Calculated properties

* tetragonal Nd2ScSi2 (P4/mbm), (201) slab: r2SCAN surface energy per unit area 1.2 J m⁻²
* tetragonal HfCuGeAs (P4/nmm), (112) slab: r2SCAN surface energy per unit area 1.2 J m⁻²
* Cu2CdGeTe4 (I-42m), (001) surface: r2SCAN+rVV10 surface energy per unit area 0.5 J m⁻²
* tetragonal CuBe2GaS4 (I-4), (103) slab: r2SCAN surface energy per unit area 0.8 J m⁻²
* tetragonal Fe5SiB2 (I4/mcm), (111) slab: r2SCAN surface energy per unit area 2.5 J m⁻²
* hexagonal Zr10Ga3Sb3 (P-62m), (10-10) slab: r2SCAN surface energy per unit area 1.6 J m⁻²
* rhombohedral Y2N (R-3m), (10-17) slab: r2SCAN surface energy per unit area 1.1 J m⁻²
* Mg3Se2S (Cc), (010) surface: r2SCAN surface energy per unit area 0.6 J m⁻²